Formula	Space group	System	Theory	Remark	Ionization energy [eV]
Sn₄MoS₁₀	C2/m	2D sheet, 1 ML	HSE06 hybrid DFT	-	6.80
GaInTe₃(010) slab	Cc	19.2 Å slab	HSE06 hybrid DFT	-	5.75
Hg2SeTe	Pmn21	(100) surface, 4.5 Å film	HSE06 hybrid DFT	-	5.65
Hg₂SSe(110) slab	I-42d	6.4 Å slab	r2SCAN+rVV10	-	5.60
AlIn₄As₃Sb₂(010) slab	Cm	6.5 Å slab	HSE06 hybrid DFT	-	5.25
Tl₂PdBr₂Cl₄(100) slab	I4/mmm	13.9 Å slab	HSEsol	-	7.68
AgLi₂AsS₄(100) slab	I-42m	13.9 Å slab	HSE06 hybrid DFT	-	6.61
Cd5STe4	Imm2	(100) surface, 9.0 Å film	WC	-	5.43
Sn₂ZrSe₆	R-3	2D sheet, 2 ML	rVV10	doubtful: the cells may differ in a second way, such as a distortion that only some of them made, so their differences needn't come from the stated change	6.13
TlCsTeSe₂(010) slab	C2/m	8.1 Å slab	r2SCAN+SOC	-	4.00
Zn₂BeSeTe₂(11-20) slab	P3m1	8.2 Å slab	HISS	-	6.28
K6AsBi	P-6m2	(11-20) surface, 14.9 Å film	WC	-	1.88
SrPo	Fm-3m	(001) surface, 13.5 Å film	r2SCAN meta-GGA	-	4.60
Sn₃Zr₂S₅Se₅	Cm	2D sheet, 2 ML	HISS	-	6.93
Pb3CdSeTe3	Amm2	(010) surface, 17.6 Å film	HSE06 hybrid DFT	-	4.83
PtAcI	-	bromine atom occupying an iodine lattice site in a sheet, doped with 25% bromine	HSE06 hybrid DFT	doubtful	4.90
ZnSn₄MgO₆	-	neutral antisite magnesium on the tin sublattice (site 3 of 4) in a sheet, periodic cell with 36 atoms	r2SCAN meta-GGA	doubtful	5.32
ZnCd₂S₂Te(11-20) slab	P3m1	4.1 Å slab	HSE03+SOC	-	6.20
Zn₃CdSe₂Te₂(11-20) slab	R3m	6.3 Å slab	r2SCAN meta-GGA	-	5.69
LiSnS2	R-3m	(10-10) surface, 4.3 Å film	GGA-PBEsol	doubtful: a label or description may not fit the structure that was computed	5.51
KRb₄H₅(11-20) slab	R-3m	8.3 Å slab	HISS	-	4.16
In₂CuAgS₄(100) slab	I-42m	14.1 Å slab	r2SCAN meta-GGA	-	6.05
Sb₄Se₃Te₃	-	2D sheet	WC	doubtful	5.23
Pt₂HfS₂Se₄	C2/m	2D sheet, 1 ML	MS-PBEl	-	5.54